First-principles data

At the DFT (r2SCAN) level, orthorhombic W2CoNi (Pmmm, orthorhombic) shows a density of states N(E) averaged over approximately EF ± 0.4 eV of 0.684 states/eV per atom.

According to PW91, Mn substituting for Ag in AgIn3 (P63/mmc) (1 in 6) has a density of states N(E) averaged over approximately EF ± 0.4 eV of 0.456 states/eV per atom, a spin polarisation of the electronic states near the Fermi level of -12.13 %, a cell spin magnetic moment of 3.702 μ_B and a maximum atom-resolved spin moment of 3.934 μ_B.

At the GFN1-xTB (tight binding) level, monoclinic SiC (Cm, monoclinic) shows a density of states N(E) averaged over approximately EF ± 0.4 eV of 0.130 states/eV per atom.

At the WC level, tetragonal Zr8N5 (P-4m2, tetragonal) shows a density of states N(E) averaged over approximately EF ± 0.4 eV of 0.493 states/eV per atom.

According to DFT (PBEsol), the neutral carbon vacancy in trigonal ScZr2CN2 (P3m1, trigonal) (supercell size: 24 atoms) has a density of states N(E) averaged over approximately EF ± 0.4 eV of 0.248 states/eV per atom.

According to DFT-LDA, a neutral tellurium self-interstitial in trigonal HfTe2 (P-3m1, trigonal) (supercell size: 27 atoms) has a density of states N(E) averaged over approximately EF ± 0.4 eV of 0.369 states/eV per atom.

At the GFN1-xTB (tight binding) level, the neutral selenium vacancy (site 3 of 5) in rhombohedral HfZr4Se10 (R-3m, rhombohedral) (supercell size: 45 atoms) shows a density of states N(E) averaged over approximately EF ± 0.4 eV of 1.040 states/eV per atom.

At the PBE+D3(BJ) level, the neutral selenium vacancy in trigonal TiSSe (P3m1, trigonal) (supercell size: 27 atoms) shows a density of states N(E) averaged over approximately EF ± 0.4 eV of 0.388 states/eV per atom.

According to DFT (PBEsol), CdSiH6 (R-3) has a density of states N(E) averaged over approximately EF ± 0.4 eV of 0.108 states/eV per atom.

According to LAK, tetragonal W7Ta (P-4m2, tetragonal) has a density of states N(E) averaged over approximately EF ± 0.4 eV of 0.421 states/eV per atom.

According to LAK, PbGeCSi (R3m) has a density of states N(E) averaged over approximately EF ± 0.4 eV of 0.066 states/eV per atom.

According to DFT (PBEsol), hexagonal ZrTiInC (P-6m2, hexagonal) has a density of states N(E) averaged over approximately EF ± 0.4 eV of 0.359 states/eV per atom.

At the PBE+D3(BJ) level, Sb substituting for Te (site 1 of 4) in WMoTe4 (P21/m) (6.25% Sb) shows a density of states N(E) averaged over approximately EF ± 0.4 eV of 0.325 states/eV per atom.

At the DFT-LDA level, trigonal MoVS2Se2 (P3m1, trigonal) shows a density of states N(E) averaged over approximately EF ± 0.4 eV of 0.332 states/eV per atom, a spin polarisation of the electronic states near the Fermi level of -15.21 % and a maximum atom-resolved spin moment of 0.803 μ_B.

According to DFT (PBEsol), the neutral zirconium vacancy (site 2 of 3) in trigonal Zr6CN5 (P-3m1, trigonal) (supercell size: 36 atoms) has a density of states N(E) averaged over approximately EF ± 0.4 eV of 0.258 states/eV per atom.

According to DFT-LDA, the neutral arsenic vacancy in tetragonal ZrCuSiAs (P4/nmm, tetragonal) (supercell size: 32 atoms) has a density of states N(E) averaged over approximately EF ± 0.4 eV of 0.234 states/eV per atom.

At the SCAN level, Sb substituting for Sn (next to 1 Ge and 3 Si) in Sn2GeSi (R3m) (25% Sb) shows a density of states N(E) averaged over approximately EF ± 0.4 eV of 0.261 states/eV per atom.

According to DFT (PBEsol), In2AsN (P4/mmm) (remark: doubtful) has a density of states N(E) averaged over approximately EF ± 0.4 eV of 0.384 states/eV per atom.

At the DFT (PBE) level, tetragonal Hf2Pd (I4/mmm, tetragonal) shows a density of states N(E) averaged over approximately EF ± 0.4 eV of 0.666 states/eV per atom.

At the DFT (PBEsol) level, Pb substituting for Ag (site 3 of 3) in AgCuAl3 (P3m1) (1 in 9) shows a density of states N(E) averaged over approximately EF ± 0.4 eV of 0.276 states/eV per atom.

According to DFT (PBEsol), monoclinic HfZr3Nb2C3N3 (Pm, monoclinic) has a density of states N(E) averaged over approximately EF ± 0.4 eV of 0.281 states/eV per atom and a mixing energy relative to Hf4Nb2C3N3 and Zr4Nb2C3N3 in the Pm structure of 0.759 meV per atom.

At the DFT (PBE) level, the neutral tellurium vacancy (next to 6 Ga) in a sheet of GeGa2Te4 (supercell size: 28 atoms) shows a density of states N(E) averaged over approximately EF ± 0.4 eV of 0.268 states/eV per atom.

According to BLYP, a sheet of Nb2CS2 has a density of states N(E) averaged over approximately EF ± 0.4 eV of 0.317 states/eV per atom.

According to DFT (r2SCAN), cubic Ge7C (P-43m, cubic) has a density of states N(E) averaged over approximately EF ± 0.4 eV of 0.077 states/eV per atom.